With N12, we obtain for Zr2Ta3NbN2 in P4mm (+1.6% biaxial strain in the (001) plane) a density of states within about 0.2 eV of the Fermi level of 0.631 states/eV per atom.
Calculations on W3Au in Pm-3n (-0.8% uniaxial strain along [111]) with r2SCAN (remark: doubtful) yield a density of states within about 0.2 eV of the Fermi level of 0.592 states/eV per atom.
With PBEsol, we obtain for V2Ir3Hg in P4/mmm (on the lattice of V2Ir3Zn) a density of states within about 0.2 eV of the Fermi level of 0.861 states/eV per atom.
With optB88-vdW, we obtain for Ce2N2Cl5 in Cmmm (remark: doubtful: the cell isn't fully relaxed) a density of states within about 0.2 eV of the Fermi level of 1.094 states/eV per atom.
With PBEsol, we obtain for Ti4GaSn in P-6m2 (-0.5% biaxial strain in the (0001) plane) a density of states within about 0.2 eV of the Fermi level of 1.004 states/eV per atom, an energy relative to the unstrained cell of 1.189 meV/atom and a mean in-plane stress, positive in tension of -1.563 GPa.
Calculations on Nb4W2CoNi in R-3m (+1% biaxial strain in the (0001) plane) with r2SCAN+rVV10 yield a density of states within about 0.2 eV of the Fermi level of 0.824 states/eV per atom, a spin polarisation near the Fermi level of 2.86 % and a largest spin moment on one atom of 1.655 μB.
Calculations on Co3Pt2Fe3 in R-3m with PBEsol yield a density of states within about 0.2 eV of the Fermi level of 0.989 states/eV per atom, a spin polarisation near the Fermi level of -69.64 % and a largest spin moment on one atom of 2.846 μB.
With HSE06, we obtain for MnAl in Pm-3m a density of states within about 0.2 eV of the Fermi level of 0.321 states/eV per atom, a spin polarisation near the Fermi level of -56.27 % and a largest spin moment on one atom of 3.900 μB. In the lab, MnAl (τ, P4/mmm) shows an ordered moment of 1.94 μB (for Mn).
Calculations on vanadium aluminum carbide MAX phase in P63/mmc (+2.25% biaxial strain in the (10-10) plane) with AM05 yield a density of states within about 0.2 eV of the Fermi level of 0.583 states/eV per atom.
Calculations on TiPd6Bi in P4/mmm with PBEsol yield a density of states within about 0.2 eV of the Fermi level of 0.481 states/eV per atom.
Calculations on PtCuF6 in R-3 (at 4 GPa) with r2SCAN (remark: doubtful: the cells may be in different spin or electronic states, so their differences needn't come from the stated change) yield a density of states within about 0.2 eV of the Fermi level of 0.643 states/eV per atom.
Calculations on Y3Co2Sn3 in C2/m with r2SCAN yield a density of states within about 0.2 eV of the Fermi level of 0.594 states/eV per atom.